According to transition-state theory on ωB97M-V//r²SCAN+rVV10, the reaction MoO2Cl2 → MoO2Cl* + Cl* at a full inhibitor layer of acetylacetone (enol) (bound by Hacac + OH* → C5H7O2* + H2O; 3.3 per nm²), less one molecule per cell, on amorphous HfO2 with 6.7 OH/nm² (1.19 nm² surface unit cell, gas-phase pressure of 10 Pa) (remark: not checked against measurements; from a constrained structure, not a true saddle; one patch of a glass that a learned potential made; the inhibitors move aside, over an unknown barrier; the top may be a constrained point on the way into the layer; the top of the way in, as none of the reaction's own was located; with estimated vibrations) has a log10 of the forward rate constant from the adsorbed state (s⁻¹) at 400 °C of 4.7. According to transition-state theory on optB88-vdW//r²SCAN+rVV10, the reaction [C2H6N]* + Ru(EtCp)2 → EtCp* + [C2H6N]Ru(EtCp) (Ru(EtCp)2 = bis(ethylcyclopentadienyl)ruthenium) at a full inhibitor layer of (dimethylamino)trimethylsilane (bound by SiMe3(NMe2) → SiC3H9* + C2H6N*; 0.7 per nm²) on amorphous SiO2 after drying, with exposed, strained Si and a free OH coverage of 1.4 per nm² (1.45 nm² surface unit cell, gas-phase pressure of 10 Pa) (remark: not checked against measurements; a higher saddle may lie on the way; from a constrained structure, not a true saddle; one patch of a glass that a learned potential made; the slab has a lower form; with estimated vibrations) has a log10 of the forward rate constant from the adsorbed state (s⁻¹) at 250 °C of -30.8. According to transition-state theory on rev-vdW-DF2//r²SCAN+rVV10, the reaction HfCl4 → HfCl3* + Cl* at a full inhibitor layer of p-toluidine (bound by toluidine → C7H8N* + ½ H2; 1.9 per nm²), less one molecule per cell, on bare Ru(0001) (1.57 nm² cell, gas at 10 Pa) (remark: not checked against measurements; with estimated vibrations) has a log10 of the forward rate constant from the adsorbed state (s⁻¹) at 250 °C of 12.6.